Calculated properties

InAl3As4 in P-43m, Si at an interstitial site, chemically ordered alloy; G0W0@r²SCAN + r²SCAN relaxation energies (remark: a lower state may be missing; the guest may have taken a host atom's site; an unsure finite-size correction; not converged with the cell's size; not checked against measurements); charge-state transition level (+4/+2) referenced to the VBM: 0.28 eV
4H-SiC, Ge–Mg complex (Ge_Si–Mg_Si), at the h site of Si and the k site of Si, spin moment 1 μB in charge state -1 and 0 μB in charge state -2; r2SCAN (remark: the pair isn't bound at some charges; this method missed its lab check); charge-state transition level (−1/−2) referenced to the VBM: 0.93 eV; charge-state transition level (−1/−2) under the CBM: 1.68 eV
rutile (TiO2), Ru substitutional on Ti, spin-polarized, total moment 1 μB at charge state +3 and 2 μB at charge state +2; HISS (remark: depends on the cell's size; the host itself traps this carrier about as well; this method missed its lab check); charge-state transition level (+3/+2) referenced to the VBM: 0.41 eV; charge-state transition level (+3/+2) under the CBM: 3.75 eV
CuAu-I ordered InGaAs2, Nb substitutional on Ga, ordered alloy, lowest-energy configuration for each charge state; DD-r²SCAN (remark: not checked against measurements); charge-state transition level (+1/0) referenced to the VBM: 0.39 eV; pressure derivative of the (+1/0) level position above the valence-band maximum: -3 meV/GPa; d[EC − ε(+1/0)]/dP: 103 meV/GPa
HfZrO4 in P21, Cd substitutional on Zr, chemically ordered alloy; DD-RSH-CAM; charge-state transition level (0/−2) referenced to the VBM: 1.88 eV; charge-state transition level (0/−2) under the CBM: 4.84 eV
substitutional Si on the Se site in freestanding 1T-HfSe2 monolayer; rev-vdW-DF2 (remark: such values missed their lab check); charge-state transition level (−1/−2) referenced to the VBM: 0.73 eV; charge-state transition level (−1/−2) under the CBM: -0.16 eV; defect level ε(-1/-2) with respect to the vacuum level: -4.96 eV
ferroelectric LiTaO3 in R3c, Au substitutional on Ta; DD-RSH-CAM (remark: spin-orbit coupling matters here, and is left out; less sure for a partly filled d or f shell; a charge may not be stable); charge-state transition level (+1/0) referenced to the VBM: 1.94 eV; charge-state transition level (+1/0) under the CBM: 4.60 eV; charge-state transition level (0/−1) referenced to the VBM: 3.19 eV; charge-state transition level (0/−1) under the CBM: 3.35 eV; charge-state transition level (−1/−2) referenced to the VBM: 3.20 eV; charge-state transition level (−1/−2) under the CBM: 3.34 eV
wurtzite GaN in P63mc, Ca–Ca complex (Ca_Ga–Ca_Ga), minimum-energy configuration at every charge state; HSE06 (remark: the pair may not be bound; not checked against measurements); charge-state transition level (−1/−2) referenced to the VBM: 1.27 eV; pressure derivative of the (-1/-2) level position above the valence-band maximum: 3 meV/GPa; d[EC − ε(-1/-2)]/dP: 36 meV/GPa
one extra Ni atom in carbon-doped silicon oxide (SiCOH) with a 1:3 methyl-to-Si ratio, mean over the most stable site of each cell; r²SCAN+rVV10 on r²SCAN geometries (remark: not checked against measurements; the glass is a bond-switching model); charge-state transition level (+2/+1) referenced to the VBM: 1.25 eV; charge-state transition level (+1/0) referenced to the VBM: 3.46 eV; charge-state transition level (0/−1) referenced to the VBM: 5.15 eV
Al4Sb3As in P-43m, Si substitutional on As, chemically ordered alloy; r²SCAN+rVV10 with HSE06 band edges + a hydrogenic model with r²SCAN's band mass (remark: spin-orbit coupling matters here, and is left out; this method missed its lab check); charge-state transition level (0/−1) referenced to the VBM: 0.06 eV; charge-state transition level (0/−1) under the CBM: 1.36 eV
Sb_i in amorphous Si3N4, mean over the most stable site of each cell; DD-PBE0 on r²SCAN geometries (remark: not checked against measurements; a learned potential made the glass; the guest binds to a flaw of the glass in some cells; charge or spin leaves the guest in some cells); charge-state transition level (0/−1) referenced to the VBM: 2.71 eV
B4C in Cm, K at an interstitial site; r²SCAN with HSE06 band edges (remark: a lower state may be missing; the carriers may be the host's own; the host's gap may be too narrow); charge-state transition level (+1/0) referenced to the VBM: 2.60 eV; charge-state transition level (+1/0) under the CBM: 1.20 eV
a-SiOₓ with x = 1.5 and one extra W atom, mean over the most stable site of each cell; r²SCAN+rVV10 on r²SCAN geometries (remark: not checked against measurements; the glass is a bond-switching model); charge-state transition level (+1/0) referenced to the VBM: 0.58 eV
added Cr atom in a-SiN:H (H content 20 at.%), mean over the most stable site of each cell; r²SCAN+rVV10 on r²SCAN geometries (remark: not checked against measurements; the glass is a bond-switching model; the guest binds to a flaw of the glass in some cells); charge-state transition level (+2/+1) referenced to the VBM: 1.47 eV; charge-state transition level (+1/0) referenced to the VBM: 1.51 eV
GaAl3P4 in P-43m, vanadium substitutional on Al, chemically ordered alloy; DD-RSH-CAM (remark: less sure for a partly filled d or f shell; this method missed its lab check); charge-state transition level (0/−1) referenced to the VBM: 1.93 eV; charge-state transition level (0/−1) under the CBM: 0.53 eV
added Ag atom in a-SiN:H (H content 20 at.%), mean over the most stable site of each cell; PBEsol on r²SCAN geometries (remark: not checked against measurements; the glass is a bond-switching model; the guest binds to a flaw of the glass in some cells; charge or spin leaves the guest in some cells; inside a band); charge-state transition level (+2/+1) referenced to the VBM: -0.53 eV
zinc-blende BN, native B interstitial, spin-polarized, total moment 1 μB at charge state +2 and 0 μB at charge state +1; HISS (remark: one charge is never the lowest (negative U); this method missed its lab check); charge-state transition level (+2/+1) referenced to the VBM: 1.46 eV; charge-state transition level (+2/+1) under the CBM: 5.19 eV
monoclinic As2Se3 in P21/c, I substitutional on Se, 4e Wyckoff site, 2 As neighbours, mean distance 2.43 Å; DD-RSH-CAM (remark: a charge may not be stable; this method missed its lab check); charge-state transition level (+1/0) referenced to the VBM: 1.23 eV; charge-state transition level (+1/0) under the CBM: 0.93 eV; charge-state transition level (0/−1) referenced to the VBM: 1.77 eV; charge-state transition level (0/−1) under the CBM: 0.39 eV
rhombohedral LaAlO3 in R-3c, Pt substitutional on La; DD-RSH-CAM (remark: spin-orbit coupling matters here, and is left out; less sure for a partly filled d or f shell; r2SCAN misplaces the host's 4f levels; the host's gap may be too wide); charge-state transition level (−1/−2) referenced to the VBM: 3.84 eV; charge-state transition level (−1/−2) under the CBM: 2.58 eV; charge-state transition level (−2/−3) referenced to the VBM: 4.89 eV; charge-state transition level (−2/−3) under the CBM: 1.53 eV
alpha-quartz SiO2, C–Li complex (C_O–Li_i), spin-polarized, total moment 0 μB at charge state +3 and 1 μB at charge state +2; HSE06 (remark: the same atoms are lower as another defect; one charge is never the lowest (negative U); the pair isn't bound at some charges; an unsure charge correction); charge-state transition level (+3/+2) referenced to the VBM: 1.48 eV; charge-state transition level (+3/+2) under the CBM: 6.34 eV
α-Al2O3 in R-3c, Si on Al's site, net spin 1 μB at charge 0 and 0 μB at charge -1, in a metastable form at charge 0; DD-r²SCAN (remark: it has rearranged away from the named sites; one charge is never the lowest (negative U)); charge-state transition level (0/−1) referenced to the VBM: 6.99 eV; charge-state transition level (0/−1) under the CBM: 3.16 eV
substrate-free 1L-SnO with one adsorbed O atom; HSE06 (remark: at one charge the adatom has sunk in, nearly as a split interstitial; such values missed their lab check); charge-state transition level (0/−2) referenced to the VBM: 2.60 eV; charge-state transition level (0/−2) under the CBM: 1.40 eV; defect level ε(0/-2) with respect to the vacuum level: -3.50 eV
zinc-blende GaAs in F-43m, vacancy–H complex (V_As–H_i), magnetic moment 0 μB in charge state 0 and 1 μB in charge state -1, metastable configuration in charge states 0 and -1; DD-r²SCAN (remark: one charge is never the lowest (negative U)); charge-state transition level (0/−1) referenced to the VBM: 1.16 eV; charge-state transition level (0/−1) under the CBM: 0.19 eV
rhombohedral BaTiO3, Bi substitutional on Ba; HSE06 (remark: spin-orbit coupling matters here, and is left out; the host's gap is unsure); charge-state transition level (+1/0) referenced to the VBM: 3.37 eV; charge-state transition level (+1/0) under the CBM: 0.79 eV
w-AlN, Re substitutional on Al, spin-polarized, total moment 2 μB at charge state +2 and 1 μB at charge state +1; r2SCAN (remark: this method missed its lab check); charge-state transition level (+2/+1) referenced to the VBM: 1.92 eV; charge-state transition level (+2/+1) under the CBM: 2.98 eV
Mo-site Co paired with a neighbouring Se vacancy in free-standing ML 2H-MoSe2; r²SCAN+rVV10+SOC (remark: such values missed their lab check); charge-state transition level (−1/−2) referenced to the VBM: 1.70 eV; charge-state transition level (−1/−2) under the CBM: -0.24 eV; defect level ε(-1/-2) with respect to the vacuum level: -3.78 eV
hexagonal La2O3 in P-3m1, In substitutional on La; G0W0@r²SCAN + r²SCAN relaxation energies (remark: r2SCAN misplaces the host's 4f levels; the host's gap may be too narrow; not converged with the cell's size; not checked against measurements); charge-state transition level (0/−2) referenced to the VBM: 3.60 eV
zinc-blende GaP, Li substitutional on Ga, spin-polarized, total moment 1 μB at charge state -1 and 0 μB at charge state -2; HSE06; charge-state transition level (−1/−2) referenced to the VBM: 0.43 eV; charge-state transition level (−1/−2) under the CBM: 1.83 eV
ZrSiO4 in I41/amd, Al on Si's site next to P on Si's site, in its lowest form at each charge; DD-r²SCAN (remark: the pair may not be bound; not checked against measurements); charge-state transition level (0/−2) referenced to the VBM: 6.73 eV; pressure derivative of the (0/-2) level position above the valence-band maximum: 25 meV/GPa; d[EC − ε(0/-2)]/dP: 2 meV/GPa
3R-MoS2, La substitutional on Mo; HSE06 (remark: the carriers may be the host's own; may be too deep; less sure for a partly filled d or f shell; a lower state may be missing; not checked against measurements); charge-state transition level (0/−1) referenced to the VBM: 0.10 eV
MgO in Fm-3m, F–Sc complex (F_O–Sc_Mg), minimum-energy configuration at every charge state; r2SCAN (remark: the spin is unsure; not checked against measurements); charge-state transition level (+1/0) referenced to the VBM: 5.52 eV; pressure derivative of the (+1/0) level position above the valence-band maximum: 30 meV/GPa; d[EC − ε(+1/0)]/dP: 31 meV/GPa
zinc-blende AlP in F-43m, interstitial Ag; HSE06 + a hydrogenic model with r²SCAN's band mass (remark: a lower state may be missing; less sure for a partly filled d or f shell; this method missed its lab check); charge-state transition level (+1/0) referenced to the VBM: 2.23 eV; charge-state transition level (+1/0) under the CBM: 0.05 eV